First-principles data

## In3Hf2Mg(110) surface [P4/mmm, no. 123], thickness t = 4.4 Å
vdW-DF3-opt1 results
work function: 4.14 eV

## NiFe2Mn [P3m1, no. 156]
r²SCAN+rVV10 results
density of states within about 0.2 eV of the Fermi level: 1.004 states/eV per atom
mean Fermi velocity: 2.660 10⁵ m/s
spin polarisation near the Fermi level: -70.31 %
largest spin moment on one atom: 3.592 μB

## Cu2LaSb2Se2O4 [I4/mmm, no. 139]
rVV10 results
density of states within about 0.4 eV of the Fermi level: 0.308 states/eV per atom

## AlFeRuTa [F-43m, no. 216]
rMS-RPBEl results
hole mass (harmonic mean over directions): 0.434 m_e

## Mo2TaTi2 [R-3m, no. 166], neutral Ti vacancy, 35-atom cell, chemical potentials of the pure elements
MACE-MPA-0 (machine-learned potential) results
formation energy: 2.90 eV

## AlFeCu2O4(10-10) surface [P-3m1, no. 164], thickness t = 7.3 Å
r²SCAN+rVV10 results
remark: doubtful: it includes the strain energy of another functional's geometry
surface energy: 1.11 J/m²

## Sr2Ni3 [Immm], (100) surface, 4.2 Å film
PBEsol results
work function: 2.84 eV

## GaCo2Y2 [C2/c, no. 15]
r²SCAN+rVV10 results
formation energy: -0.33 eV per atom

## GaCu2La2 [P4/mbm, no. 127]
HSE06 results
density of states within about 0.2 eV of the Fermi level: 0.511 states/eV per atom

## Cu5Ti [F-43m, no. 216], vanadium atom occupying a Ti lattice site, 1 out of 4
PBEsol results
spin polarisation near the Fermi level: 8.53 %
largest spin moment on one atom: 1.770 μB

## ZnLa2O2 [I4/mmm, no. 139], neutral La self-interstitial, 25-atom cell, chemical potentials of the pure elements
r²SCAN results
formation energy: 2.46 eV

## ordered In0.2Ga0.8N [Imm2, no. 44], P atom occupying a N lattice site (next to 2 Ga and 2 In), 1 out of 15
LDA results
remark: doubtful: it includes the strain energy of another functional's geometry
substitution energy: 2.10 eV

## Ta2PbCdO7 [Imma, no. 74]
r²SCAN results
remark: doubtful
hole mass (harmonic mean over directions): 1.748 m_e

## Al2InP2Sb [Imm2, no. 44]
LDA results
calculated band gap: 0.46 eV

## Au3Sr7 [P6_3mc, no. 186], neutral Sr vacancy (site 2 of 3), 40-atom host supercell
r²SCAN results
mean outward shift of the defect site's first shell of neighbours: 0.325 Å
largest shift of a host atom: 0.380 Å

## FeCuSb2Te2 [Pmc21]
LDA (VWN) results
remark: not the ground state
density of states within about 0.4 eV of the Fermi level: 0.723 states/eV per atom
spin polarisation near the Fermi level: -56.94 %
largest spin moment on one atom: 2.250 μB

## Ga5IrTi [P4/mmm, no. 123], Si atom occupying a Ga lattice site (11-fold site), 5% Si-doped
r²SCAN results
lattice constant a: 4.214 Å
lattice constant c: 6.376 Å
mean distance from the doped site to its 11 nearest neighbours: 2.775 Å
change in volume per atom: 0.192 %

## PtCoFe(110) surface [I4mm, no. 107], thickness t = 5.7 Å
PBEsol+DMFT results
largest lasting moment of a d shell in the paramagnet: 2.757 μB
largest instantaneous moment of a d shell: 2.924 μB

## Cu4AgTi3 [Pmm2, no. 25], neutral Ag vacancy, 32-atom host supercell
r²SCAN results
density of states within about 0.4 eV of the Fermi level: 0.797 states/eV per atom

## CaFAt [P4/nmm, no. 129]
PET-MAD-S 1.6+D3(BJ) (machine-learned potential) results
shear modulus (Hill average): 15.58 GPa
Young's modulus (Hill average): 37.48 GPa
elastic constant C11: 73.97 GPa
elastic constant C12: 11.63 GPa
elastic constant C13: 6.78 GPa
elastic constant C33: 22.14 GPa

## Ga2Ag5Ba [Immm, no. 71]
PET-OMAD-S (machine-learned potential) results
lowest optical phonon at the zone centre (negative if imaginary): 44.82 cm⁻¹

## Ru4MoHf5(101) surface [P4/mmm, no. 123], thickness t = 6.3 Å
vdW-DF-C09 results
work function: 3.38 eV

## Li2Ba2SbBi [P-6m2, no. 187], As atom occupying a Bi lattice site, 1 out of 4
r²SCAN results
lattice constant a: 4.918 Å
lattice constant c: 9.195 Å
mean distance from the doped site to its 3 nearest neighbours: 2.681 Å
change in volume per atom: -2.342 %

## ilmenite-type TiNiO3, Cd atom occupying a Ni lattice site, 1 out of 8
HSE06 results
remark: not the ground state
calculated widest gap near the Fermi level: 4.157 eV
calculated gap between filled and empty levels: 4.157 eV
net spin moment of the cell: 14 μB
largest spin moment on one atom: 1.746 μB

## RhRuSrSi2(100) surface [I-4m2, no. 119], thickness t = 8.3 Å
LDA results
density of states within about 0.2 eV of the Fermi level: 0.562 states/eV per atom

## CdHg4SSe4 [Imm2]
HSE06 results
calculated gap between filled and empty levels: 0.190 eV

## VTaSi [P-62m, no. 189]
LDA results
calculated band gap: 0.00 eV

## ordered Mg0.5Hg0.5S, slab model of the (010) surface, approximately 9 Å thick, indexed in the unit cell of the ordered structure
LDA results
calculated smallest direct gap: 1.544 eV

## ordered CuInSe1.75S0.25 [Imm2, no. 44]
r²SCAN results
mean distance from Se to its 4 nearest neighbours: 2.522 Å

## NbZr3S8 [R-3m, no. 166], neutral S self-interstitial, 24-atom host supercell
HSE06 results
density of states within about 0.4 eV of the Fermi level: 0.291 states/eV per atom

## ordered PbS0.6Se0.4(100) surface [C2/m, no. 12], thickness t = 12.2 Å
EV93 results
electron affinity: 3.26 eV

## LaGe2TaO8 [I-4, no. 82], Al atom occupying a Ge lattice site (site 1 of 2), 1 out of 4
r²SCAN results
net spin moment of the cell: 1 μB
largest spin moment on one atom: 0.237 μB